When the reaction MoOI4* → MoOI3* + I* on Mo(321) is calculated with rev-vdW-DF2, the Mo-I separation at the saddle point for the dissociating bond is 3.28 angstrom, the abs(ν_imag) at the TS, rigid slab is 20 1/cm, the net charge on the adsorbate at the saddle point (Bader partitioning) is -1.74 e and the zero-point energy contribution to the forward activation barrier is 0.00 eV.
When the reaction MoI* → Mo* + I* on Si-terminated tetragonal MoSi2(112) is calculated with rev-vdW-DF2, the Mo-I separation at the saddle point for the dissociating bond is 3.88 angstrom, the abs(ν_imag) at the TS, rigid slab is 19 1/cm, the net charge on the adsorbate at the saddle point (Bader partitioning) is -0.31 e and the zero-point energy contribution to the forward activation barrier is -0.01 eV.